Computed values

YAl3N4 [Cm], Re on Y's site, an ordered alloy by r²SCAN (remark: this charge state isn't settled) → nearest-neighbor Re-N distance (charge state 0) 1.98 Å, Δr(Re) from the lattice site, q = 0 0.20 Å, nearest-neighbor Re-N distance (charge state -2) 1.83 Å, Δr(Re) from the lattice site, q = -2 0.64 Å